Ni2AlAs (Pmn21, no. 31) was studied in LDA, where its density of states at the Fermi level equals 0.308 states/eV per atom.
Within LDA, an isolated sheet of TaMoSe4 (Cm, no. 8) (1-layer slab) is found to have a density of states at the Fermi level of 0.533 states/eV per atom.
FeB-type titanium monosilicide (Pnma, no. 62) was studied in GGA-PBE, where its density of states at the Fermi level equals 0.255 states/eV per atom.
Within GGA-PBEsol, the (111) surface of Co (Fm-3m) (22.1 Å film) is found to have a density of states at the Fermi level of 1.123 states/eV per atom, a spin polarisation near the Fermi level of -72.82 % and a largest spin moment on one atom of 1.703 μB.
The (0001) surface of CdIn3 (P63/mmc) (13.5 Å film) was studied in GGA-PBE (remark: doubtful), where its density of states at the Fermi level equals 0.470 states/eV per atom.
a (100)-oriented delta′-dititanium nitride surface (10.3 Å thick film) was studied in r²SCAN, where its density of states at the Fermi level equals 0.725 states/eV per atom.
a (010)-oriented HgPb2Sn surface (Cm, no. 8) (3.4 Å thick film) was studied in GGA-PBE (remark: doubtful), where its density of states at the Fermi level equals 0.393 states/eV per atom.
a (110)-oriented WGeSi surface (I4mm, no. 107) (7.0 Å thick film) was studied in r²SCAN+D3(BJ)-ATM, where its density of states at the Fermi level equals 0.616 states/eV per atom.
a (110)-oriented Zr2CN surface (P4/mmm, no. 123) (9.2 Å thick film) was studied in GGA-PBEsol, where its density of states at the Fermi level equals 0.204 states/eV per atom.
Within WC, CuNi2I6 (C2/m) (remark: not the ground state) is found to have a density of states at the Fermi level of 0.734 states/eV per atom, a spin polarisation near the Fermi level of 58.20 % and a largest spin moment on one atom of 1.118 μB.
Within GGA-PBE, a (100)-oriented β-Sn-type indium antimonide surface (14.9 Å thick film) is found to have a density of states at the Fermi level of 0.529 states/eV per atom.
a (001)-oriented fcc nickel surface (10.6 Å thick film) was studied in r²SCAN (remark: doubtful), where its density of states at the Fermi level equals 1.198 states/eV per atom.